Calculations on trigonal Rh2CuAl2 in P3m1 with MS-PBEl yield a near-Fermi-level density of states (DOS, window half-width ≈ 0.2 eV) of 0.359 states/eV per atom.
Calculations on Ti4TaC4 in I4/m with DFT (LDA) yield a near-Fermi-level density of states (DOS, window half-width ≈ 0.2 eV) of 0.423 states/eV per atom.
With DFT-HSE06, we obtain for tetragonal TaZr2Mo5 in I4/mmm a near-Fermi-level density of states (DOS, window half-width ≈ 0.2 eV) of 0.711 states/eV per atom.
With DFT-HSE06, we obtain for Hf2AuC in R3m (on the lattice of Nb2AuC) a near-Fermi-level density of states (DOS, window half-width ≈ 0.2 eV) of 0.735 states/eV per atom and a ⟨vF⟩ of 3.456 10⁵ m/s.